According to PBEsol, monoclinic ordered Sc0.5Ga0.5N (space group Cm, monoclinic) has a lowest ω_opt(Γ) (< 0 if imaginary) of 131.6 cm⁻¹.
At the BLYP level, cubic PRhZr (space group F-43m, cubic) shows a lowest ω_opt(Γ) (< 0 if imaginary) of 214.5 cm⁻¹.
At the r2SCAN level, rhombohedral AuPt (space group R-3m, rhombohedral) shows a lowest ω_opt(Γ) (< 0 if imaginary) of 64.62 cm⁻¹.
According to r²SCAN+D3(BJ), tetragonal ordered In0.25Ga0.75N (space group I-42m, tetragonal) has a lowest ω_opt(Γ) (< 0 if imaginary) of 164.2 cm⁻¹, a ⟨ε_∞⟩ of 6.056 and a static refractive index n(0) averaged over directions of 2.461.